First-principles data

According to PBE0@PBE, In5Al3P7As (Cm) has a computed electronic band gap of 2.6 eV.